First-principles data

| formula | symmetry | case | method | displacement of S off the lattice site [Å] |
|---|---|---|---|---|
| hexagonal Ru | P63/mmc | interstitial-substitutional H-S pair (S on the Ru site), 96-site cell, d_pair = 4.29 Å, 1 host neighbor in common, CN(H–Ru) = 6 | r2SCAN | 0.49 |